First-principles data

Lu6AuHg (Pm-3) by DFT (PBE) -> enthalpy of formation -0.2 eV/atom
VTiBa2S6 (P-3m1, #164) by DFT (PBEsol) -> enthalpy of formation -1.6 eV/atom
GeInSbTe4, 2D form by DFT (PBEsol) -> enthalpy of formation -0.1 eV/atom
Al3Ga2As4P (R3m, #160) by SevenNet-0 (machine-learned potential) -> enthalpy of formation -0.5 eV/atom
Fe2PI (P-6m2, #187) by PW91 (remark: doubtful) -> enthalpy of formation 0.1 eV/atom
BaAl2HfO6 (P4/mmm) by DFT-LDA (remark: doubtful: it includes the strain energy of another functional's geometry) -> enthalpy of formation -3.2 eV/atom
YLuTaNbO8 (P2) by DFT (PBEsol) -> enthalpy of formation -3.3 eV/atom
CuPS2 (Pnma, #62) by optB88-vdW (remark: doubtful: it includes the strain energy of another functional's geometry) -> enthalpy of formation -0.2 eV/atom
ordered Ga0.5Al0.5Sb (C2/m, #12) by SCAN (remark: doubtful: it includes the strain energy of another functional's geometry) -> enthalpy of formation 0.1 eV/atom
Mg6S4SeTe (P3m1) by r2SCAN meta-GGA -> enthalpy of formation -1.5 eV/atom
KMgBi (P4/nmm) by SevenNet-0 (machine-learned potential) -> enthalpy of formation -0.5 eV/atom
Ti2SiGe3 (C2221) by MACE-MPA-0 (machine-learned potential) -> enthalpy of formation -0.4 eV/atom
Ga2HgS4 (P-42m, #111) by DFT (PBE) -> enthalpy of formation -0.5 eV/atom
Fe4MnV (P6_3mc, #186) by SevenNet-0 (machine-learned potential) -> enthalpy of formation 0.0 eV/atom
Ti4Hf3N7 (C2/m, #12) by DFT (PBEsol) -> enthalpy of formation -1.9 eV/atom
ordered Ta0.5Nb0.5N (Cm, #8) by DFT (PBE) -> enthalpy of formation -1.2 eV/atom